DFT results

* CeSn3 (space group Pm-3m, no. 221): r²SCAN lightness (L*) 87, color coordinate a* -1, CIELAB b* (+ yellow, − blue) 4, CIELAB chroma C* 4
* VMo2 (space group I4/mmm, no. 139): r²SCAN lightness (L*) 81, color coordinate a* -2, CIELAB b* (+ yellow, − blue) 0.00, CIELAB chroma C* 2
* Pd3Zn4 (space group R-3m): r²SCAN lightness (L*) 81, color coordinate a* 5, CIELAB b* (+ yellow, − blue) 3, CIELAB chroma C* 5
* Zr4NiAu (space group P4/mcc): r²SCAN lightness (L*) 82, color coordinate a* 2, CIELAB b* (+ yellow, − blue) 6, CIELAB chroma C* 7
* Dy5Ni2Sb (space group I4/mcm, no. 140): r²SCAN lightness (L*) 77, color coordinate a* 0.00, CIELAB b* (+ yellow, − blue) 7, CIELAB chroma C* 7
* Ni3Ti-type TiPd3: r²SCAN lightness (L*) 85, color coordinate a* 1, CIELAB b* (+ yellow, − blue) 2, CIELAB chroma C* 3
* La5Zn5Ga2 (space group C2/m, no. 12): r²SCAN lightness (L*) 80, color coordinate a* 0.00, CIELAB b* (+ yellow, − blue) 4, CIELAB chroma C* 4
* Zr6PdZn (space group Pm-3): r²SCAN lightness (L*) 86, color coordinate a* 2, CIELAB b* (+ yellow, − blue) 5, CIELAB chroma C* 5
* HfTaSe4 (space group P2/m): r2SCAN+rVV10 lightness (L*) 68, color coordinate a* 1, CIELAB b* (+ yellow, − blue) 17, CIELAB chroma C* 17
* Zr2P3S (space group P4mm, no. 99): r²SCAN lightness (L*) 78, color coordinate a* -2, CIELAB b* (+ yellow, − blue) 4, CIELAB chroma C* 4
* V5AlC2 (space group Immm, no. 71): r²SCAN lightness (L*) 79, color coordinate a* 0.00, CIELAB b* (+ yellow, − blue) 2, CIELAB chroma C* 2
* Ca3Ag4 (space group R-3, no. 148): r²SCAN lightness (L*) 89, color coordinate a* 0.00, CIELAB b* (+ yellow, − blue) 4, CIELAB chroma C* 4